Calculated properties

r2SCAN run on Hf-site Ta near the a-HfO₂/a-SiO₂ interface, site in the amorphous HfO₂ film, 0.1 Å off interface 2, CN = 7 (O) (remark: one site in one model; includes a wider rearrangement of the stack; the same calculation in HSE06 missed its lab check) finished: +1/-1 CTL referenced to the VBM of amorphous HfO₂ = 3.40 eV
TASK run on an O vacancy with added H near the interface of amorphous HfO2 on amorphous Al2O3, 5.0 Å into the amorphous Al2O3 from interface 1 (remark: one site in one model; a metastable level in HSE06; the same calculation in HSE06 missed its lab check) finished: +1/0 CTL referenced to the VBM of amorphous HfO₂ = 4.23 eV, 0/-1 CTL referenced to the VBM of amorphous HfO₂ = 4.42 eV
HSE06 run on interstitial O near the interface of amorphous HfO2 on amorphous In2O3, 6.9 Å into the amorphous In2O3 from interface 1, bonded to 2 O at charge +2, bonded to 4 In at charge -2 (remark: one site in one model; the glass itself may hold the carrier; its depth differs with its charge; this method missed its lab check) finished: 0/-2 CTL referenced to the VBM of amorphous HfO₂ = 2.09 eV, (0/-2) charge transition level below the CBM of amorphous HfO₂ = 3.47 eV
HSE06 run on oxygen interstitial close to the amorphous HfO₂/amorphous InGa₃Zn₂O₈ interface, in a-HfO₂, 0.0 Å from interface 2, bonded to 2 O when q = +2 and to 2 Hf + 1 In + 1 Zn when q = -2 (remark: one site in one model; a metastable level; includes a wider rearrangement of the stack; the defect moves or rebonds away from this site; not converged with the cell's size; this method missed its lab check) finished: -1/-2 CTL referenced to the VBM of amorphous HfO₂ = 1.45 eV, (-1/-2) charge transition level below the CBM of amorphous HfO₂ = 4.10 eV